First-principles data

Formula  Symmetry  System  experiment  Theory  Remark  Result
ZrSnS4  -  2D sheet  -  GLLB-SC  -  electron effective mass 0.34 m₀
orthorhombic AlIn3N4  No. 44  -  -  DFT-r2SCAN  doubtful: it includes the strain energy of another functional's geometry  heat of formation -0.03 eV per atom
orthorhombic ZnGeN2  -  (001) biaxial strain, ε_∥ = +1%, ε_⊥ = 0  unstrained ZnGeN2 (Pna21): band gap 3.2 eV  optB88-vdW  -  calculated band-gap energy 1.56 eV
hexagonal Mg2SbSe2  No. 194  -  -  PBE+D3(BJ)  doubtful  DOS within ~0.2 eV of E_F 0.654 states/eV per atom
hexagonal TaNbCN  No. 174  -  -  PET-OMat-S (machine-learned potential)  -  elastic modulus C44 155.8 GPa
tetragonal Sr2HfMnO6  No. 123  -3% [001] uniaxial strain  -  DFT-PBEsol  not the ground state  maximum atom-resolved spin moment 2.766 μ_B
cubic SrMgTi2O6  No. 225  -  -  RPBE  -  heat of formation -2.63 eV per atom
hexagonal SbVAs2F2  No. 187  (0001) biaxial strain, ε_∥ = -4.5%, ε_⊥ = 0  -  vdW-DF-cx  -  DOS within ~0.2 eV of E_F 0.431 states/eV per atom
TaNbAsP  Imm2  -3.6% biaxial strain in the (010) plane  -  SCAN  -  DOS within ~0.2 eV of E_F 0.142 states/eV per atom; strain-induced change in total energy 40.12 meV/atom; mean biaxial stress (tension positive) -11.18 GPa
monoclinic Sr4ICl7  No. 6  -  -  PET-OMat-S (machine-learned potential)  -  bulk modulus B 24 GPa
orthorhombic TiCr2Ge6  No. 21  -1.5% equibiaxial strain in (001)  -  DFT-PBEsol  -  net magnetic moment μ 0.22 μ_B/atom
zinc blende AlP  -  -  -  RPBE+D3  -  average volume per atom 20.6 Å³ per atom
monoclinic Fe5Co2Ni3  No. 10  -  -  DFT-PBEsol  -  shortest Co–neighbor distance in the first coordination shell 2.467 Å; longest Co bond length in the first coordination shell 2.502 Å
Li2FeO3  C2/m  -1% biaxial strain in the (001) plane  -  DFT-PBEsol  -  average volume per atom 7.8 Å³ per atom
trigonal Mg2ZnO3  No. 164  (0001) biaxial strain, ε_∥ = +3%, ε_⊥ = 0  -  revTPSS  -  strain-induced change in total energy 17.68 meV/atom; mean biaxial stress (tension positive) 10.87 GPa
monoclinic HfWO5  No. 6  -  -  DFT-PBE  -  calculated direct gap E_g,dir 0.664 eV